Computed values

We ran r²SCAN+rVV10 with HSE06 band edges on a film of NiSi2(111) on Nd2O3(0001) (remark: this method failed a lab check: a barrier's change between two metals on one substrate; 4f levels left out) and found that its ΦBn is 0.37 eV and its ΦBp is 4.90 eV. When the Rh(111)/SnO2(100) interface is calculated with r²SCAN+rVV10 with HSE06 band edges (remark: the interface didn't stay intact), the ΦBn is 0.34 eV. When a film of Co2FeAl(110) on cubic GaN(110) is calculated with r²SCAN+rVV10 with HSE06 band edges (remark: this method failed a lab check: a barrier's change between two metals on one substrate), the ΦBn is 0.94 eV and the ΦBp is 2.06 eV. We ran DFT (r2SCAN) on C in place of N at the interface of Pd(001) on GaN(0001) (1.42×10¹⁴ per cm²) (remark: the cell has a built-in field; a lone dopant may differ; an idealized interface; this method failed its lab check on Si and Ge) and found that its n-type Schottky barrier height is 1.32 eV and its p-type Schottky barrier height is 1.03 eV. We ran r²SCAN+rVV10 with HSE06 band edges on a film of PtCoO2(11-20) on BaAgP(10-10) (remark: this method failed a lab check: a barrier's change between two metals on one substrate) and found that its ΦBn is 0.77 eV and its ΦBp is -0.04 eV. We ran DFT (r2SCAN) on TiN(001)/Si(001) junction with W replacing Ti at the interface (1.35×10¹⁴ cm⁻²) (remark: an idealized interface; this method failed its lab check) and found that its n-type Schottky barrier height is 0.52 eV and its p-type Schottky barrier height is 0.26 eV. We ran r²SCAN with HSE06 band edges on Ta2Se/Si(001) (remark: this method failed its lab check) and found that its ΦBn is 0.42 eV and its ΦBp is 0.70 eV. We ran r²SCAN+rVV10 with HSE06 band edges on the MoSi2(110)/monolayer PtS2 junction (remark: this method failed a lab check: a barrier's change between two contacts, against spectra) and found that its ΦBn is 1.029 eV and its ΦBp is 1.621 eV. We ran r²SCAN+rVV10 with HSE06 band edges on monolayer WSi2N4 on Fe(100) (remark: this method failed a lab check: a barrier's change between two contacts, against spectra) and found that its ΦBn is 0.211 eV and its ΦBp is 2.484 eV. When TiAl/Ge(110) is calculated with r²SCAN with HSE06 band edges (remark: this method failed its lab check), the ΦBn is 0.46 eV and the ΦBp is 0.19 eV. We ran r²SCAN+rVV10 with HSE06 band edges on a film of NdMg2(100) on AlInAs2(100) [zincblende (110)] (remark: this method failed a lab check: a barrier's change between two metals on one substrate; 4f levels left out) and found that its ΦBn is 0.47 eV and its ΦBp is 0.93 eV. We ran r²SCAN+rVV10 with HSE06 band edges on a film of Ti(0001) on IrF3(0001) (remark: this method failed a lab check: a barrier's change between two metals on one substrate) and found that its ΦBn is 1.02 eV and its ΦBp is 2.21 eV. When Ni3Si on Si(110), with segregated Y is calculated with r²SCAN with HSE06 band edges (remark: this method failed its lab check), the ΦBn is 0.30 eV and the ΦBp is 0.82 eV. When the Cu(111)/InTaO4(010) interface is calculated with r²SCAN+rVV10 with HSE06 band edges, the ΦBn is 1.95 eV. We ran r²SCAN+rVV10 with HSE06 band edges on the Pt(001)/AlF3(11−20) interface and found that its ΦBn is 2.60 eV. When YSe/Si(111) is calculated with r²SCAN with HSE06 band edges (remark: this method failed its lab check), the ΦBn is 0.27 eV and the ΦBp is 0.85 eV. When CoSi2(111)/Si(111) interface (type A) with Pt substituted for Co (1.95×10¹⁴ cm⁻²) is calculated with DFT (r2SCAN) (remark: another sort of site lies lower; an idealized interface; this method failed its lab check), the n-type Schottky barrier height is 0.25 eV and the p-type Schottky barrier height is 0.52 eV. We ran r²SCAN+rVV10 with HSE06 band edges on the Ir(001)/MgTiO3(10−14) interface and found that its ΦBn is 1.66 eV. We ran r²SCAN with HSE06 band edges on HfZn2/AlN(0001) (remark: this method failed its lab check) and found that its ΦBn is 2.06 eV and its ΦBp is 3.55 eV. When the Ru(0001)/Sn-terminated SrSnO3(010) interface is calculated with r²SCAN+rVV10 with HSE06 band edges, the ΦBn is 0.85 eV. We ran r²SCAN+rVV10 with HSE06 band edges on a film of MoSi2(001) on Ag2O(110) (remark: this method failed a lab check: a barrier's change between two metals on one substrate) and found that its ΦBn is -0.02 eV and its ΦBp is 1.05 eV. We ran r²SCAN with HSE06 band edges on LaRu2/GaN(10-10) (remark: this method failed its lab check) and found that its ΦBn is 1.35 eV and its ΦBp is 1.80 eV. When a film of TaB2(10-11) on Lu2O3(110) is calculated with r²SCAN+rVV10 with HSE06 band edges (remark: this method failed a lab check: a barrier's change between two metals on one substrate), the ΦBn is 1.96 eV and the ΦBp is 3.76 eV. When substitutional Se on the N site at the Pt(311)/GaN(10-10) interface (2.02×10¹⁴ cm⁻²) is calculated with DFT (r2SCAN) (remark: a lone dopant may differ; an idealized interface; this method failed its lab check on Si and Ge), the n-type Schottky barrier height is 0.88 eV and the p-type Schottky barrier height is 1.48 eV.